Calculated properties

Ge7Si in R3m / r2SCAN / formation energy per atom: 0.01 eV atom⁻¹
orthorhombic perovskite GaYO3 / r2SCAN / volume per atom: 11.0 Å³/atom
Gd2Pd2O7 in Imma, (100) surface / r2SCAN / valence band maximum below the vacuum level: 4.62 eV
Ni3LuB2 in Cmmm, No. 65, (130) surface plane, nonmagnetic calculation / r2SCAN / specific surface energy: 2.23 J/m²
LiSn4Se8 in C2/m / r2SCAN / volume per atom: 26.4 Å³/atom
Cu4Hf3O8 in R-3m / r2SCAN / formation energy per atom: -2.31 eV atom⁻¹
tellurium dioxide in P2_1/c, No. 14 / r2SCAN / net spin moment: 0.00 Bohr magnetons per atom
antiperovskite Ca3SnO in Pm-3m / QSGW with the vertex / quasiparticle band gap from QSGW including vertex corrections: 0.65 eV / minimum vertical gap Eg,dir at the vertex-corrected QSGW level: 0.65 eV
Li3NdOSe2 in P4/nmm / r²SCAN+rVV10 / volume per atom: 17.7 Å³/atom
Mo2Pd in P-1, (001) surface, slab: large / r2SCAN / F adsorption energy (r2SCAN): -0.08 eV
V3ZnO6 in R3, No. 146, (0001) surface plane / r2SCAN / r2SCAN energy change on adsorption of H2O without dissociation: -0.86 eV
RuCo2Ta in P4/mmm, No. 123 / r2SCAN / bulk elastic modulus: 223 GPa
orthorhombic ferric molybdate / r²SCAN+U / max. atomic moment: 4.03 Bohr magnetons / saturation magnetic polarisation Js: 0.00 T / energy change from FM to the most stable non-FM ordering: -7 meV per magnetic atom [lab value: Fe2Mo3O12 (P21/c): ordered moment 4.34 μB (for Fe, neutron diffraction)]
PrLuO3 in Pnma / r²SCAN+rVV10 / volume per atom: 14.4 Å³/atom
Zr2RhN2Se2 in R-3m, No. 166 / r2SCAN / density ρ: 7.05 g cm⁻³ / energy above the convex hull of competing phases: 115 meV per atom / E_coh per atom: 5.85 eV atom⁻¹ / density of states at the Fermi level: 0.34 per eV per atom
GaAlSb2 in R3m, (11-26) surface / r²SCAN+rVV10 / specific surface energy: 0.81 J/m²